Computed values

L12 Ni3Sn / hybrid DFT (HSE06) / lowest zone-center optical phonon frequency (negative if imaginary) 144.1 cm-1
GaAl3P2Sb2 (R3m) / GAM / lowest zone-center optical phonon frequency (negative if imaginary) 49.53 cm-1